DFT results

Crystal  Symmetry  System  Functional  Volume [Å³ per atom]
Al2Pd  Fm-3m  ε_biax = +1.2% in the (001) plane  MEAM (force field)  15.8